Calculated properties

formula  case  method  remark  fraction of the bulk out-of-plane polarization retained at the center of the film [%]
a shorted capacitor of polar (Pca21) Hf0.5Zr0.5O2 (001) between Ta-ended TaN(111) electrodes  8 cation planes thick, ordered alloy, rock-salt TaN strained to fit the film, abrupt single-domain model, polarization counted from cubic fluorite, with 1/2 O added and 1/2 H added for each outermost cation at its top interface, polarized toward the top interface  r²SCAN+rVV10  not checked against measurements; an electrode reconstructed  104
short-circuited Ru(0001)/Hf$_{0.5}$Zr$_{0.5}$O$_{2}$(111)/Ru(0001) capacitor with a polar Pca2_1 film  6 cation planes thick, ordered alloy, hcp Ru strained to fit the film, abrupt single-domain model, polarization relative to cubic fluorite, W replacing the metal in the top electrode's first plane, P pointing away from the top interface  r²SCAN+rVV10  not checked against measurements  115
shorted thin-film capacitor of wurtzite-structured Ga$_{0.67}$Sc$_{0.33}$N(0001) with Si-terminated NiSi$_{2}$(111) as top and bottom electrodes  8 cation planes, ordered alloy, rarer cation in zigzag chains, NiSi$_{2}$ (fluorite structure) strained to fit, abrupt single-domain slab  r²SCAN+rVV10  not checked against measurements  100
shorted thin-film capacitor of wurtzite-structured Al$_{0.67}$Sc$_{0.33}$N(0001) with Ti-terminated TiN(111) as top and bottom electrodes  8 cation planes thick, ordered alloy with zigzag chains of the rarer cation, rock-salt TiN strained to fit the film, abrupt single-domain model, with Al in place of all the outermost cations at its top interface, polarized toward the top interface  r²SCAN+rVV10  not checked against measurements; the electrode is strained by up to 5.6%  105
short-circuited Pt/BaTiO$_{3}$/Pt heterostructure (tetragonal P4mm film, all layers (001)-oriented)  17 cation planes, terminated by TiO$_{2}$, fcc Pt lattice-matched to the film, abrupt interfaces, single-domain polarization, all outermost cations at the top interface substituted by Al, upward polarization (toward the top)  r²SCAN+rVV10  not checked against measurements; carriers spilled into the film in r2SCAN+rVV10, so barriers and fields reflect a pinned band edge, not the interface  81
a shorted capacitor of polar (Pca21) Hf0.5Zr0.5O2 (111) between Pt(111) electrodes  6 cation planes thick, ordered alloy, fcc Pt strained to fit the film, abrupt single-domain model, polarization counted from cubic fluorite, with 1/2 O removed and 1/2 N added for each outermost cation at its top interface, polarized away from the top interface  r²SCAN+rVV10  not checked against measurements  106
MFM capacitor at 0 V (ferroelectric: Pca21 Hf$_{0.5}$Zr$_{0.5}$O$_{2}$ (001), both electrodes: Ni (001))  thickness = 6 cation planes, ordered alloy configuration, misfit strain applied to the fcc Ni electrodes, abrupt interfaces and a single domain assumed, polarization w.r.t. nonpolar cubic fluorite  r²SCAN+rVV10  not checked against measurements; rough, as the film has no bulk-like middle  109
shorted thin-film capacitor of wurtzite-structured Al$_{0.75}$Y$_{0.25}$N(0001) with Ta-terminated TaC(111) as top and bottom electrodes  8 cation layers thick, ordered alloy with minority cations in zigzag chains, rock-salt TaC strained to match the film, abrupt interfaces, single domain  r²SCAN+rVV10  not checked against measurements; the electrode is strained by up to 6.2%  100